| crystal | symmetry | method | energy relative to the Cm ordering with 39% unlike pairs [meV/atom] |
|---|---|---|---|
| ordered GaSe₀.₇₅S₀.₂₅ | Pm | r²SCAN+D3(BJ) | 0.226 |